Computed values

Formula & Space group & System & Functional & Total magnetic moment per atom [μB/atom] & measured \\
\hline
MnCu$_4$In & P6$_3$mc & (10-10) face, 12.7 Å film & HSE06 & 0.73 & - \\
Fe$_2$Pd$_6$Ag & - & (001)-oriented film, about 8 Å thick (on the ordered crystal's own axes), with Ni for the outermost Fe & HSE12s & 0.46 & - \\
Fe$_4$PtNi & - & (110)-oriented film, about 8 Å thick (on the ordered crystal's own axes) & WC & 2.02 & - \\
NiPt & P3m1 & - & PBEsol & 0.50 & NiPt (disordered, Fm-3m): saturation moment per atom = 0.25 μB (disordered, vibrating sample magnetometer) \\
Eu$_3$Bi$_2$S$_4$F$_4$ & I4/mmm & nanosheet, 2 layers & r²SCAN+D3(BJ) & 1.59 & - \\
Sr2UCu2S5 & C2/m & - & HSEsol & 0.20 & - \\
Mn2TiS4 & Cm & (010) surface, 8.0 Å film & GAM & 1.03 & - \\
LaScNi$_4$ & P6/mmm & - & BEEF-vdW & 0.03 & - \\